spinel Ni₂GeO₄ by r2SCAN+U -> maximum on-site magnetic moment 1.70 μ_B, magnetization 0.00 T, energy advantage of parallel spin alignment over the best alternative arrangement -3 meV per magnetic atom [expt.: ordered moment 2.2 μB (spinel, for Ni, neutron diffraction)]
tetragonal PaAu₂Sn (I4/mmm, no. 139) by r2SCAN -> maximum on-site magnetic moment 0.86 μ_B, magnetization 0.00 T, Fermi-level spin polarization magnitude 0.00 %, energy advantage of parallel spin alignment over the best alternative arrangement -24 meV per magnetic atom
tetragonal CrTiTaO₆ (P4₂nm, no. 102) by r2SCAN+U -> maximum on-site magnetic moment 2.42 μ_B, magnetization 0.00 T, energy advantage of parallel spin alignment over the best alternative arrangement -3 meV per magnetic atom